First-principles data

r²SCAN+rVV10, from the Fermi surface run on NiPdTe (space group Pnma, No. 62) finished: ⟨ωp⟩ = 3.58 eV
r²SCAN, from the Fermi surface run on Ti4SiN3 (space group P63/mmc, No. 194) finished: ⟨ωp⟩ = 4.37 eV
r²SCAN, from the Fermi surface run on Ti6ON5 (space group C2/m) finished: ⟨ωp⟩ = 4.86 eV
r²SCAN, from the Fermi surface run on Sb3Te2 (space group P-3m1) finished: ⟨ωp⟩ = 0.58 eV
r²SCAN+rVV10, from the Fermi surface run on In3Se2 (space group R-3m, No. 166) finished: ⟨ωp⟩ = 3.78 eV
r²SCAN, from the Fermi surface run on WSi (space group P4/nmm, No. 129) finished: ⟨ωp⟩ = 3.43 eV
r²SCAN, from the Fermi surface run on Sc2Ni2Sn (space group P4/mbm, No. 127) finished: ⟨ωp⟩ = 4.31 eV
r²SCAN, from the Fermi surface run on KBa2Bi3O9 (space group P-3m1, No. 164) finished: ⟨ωp⟩ = 3.68 eV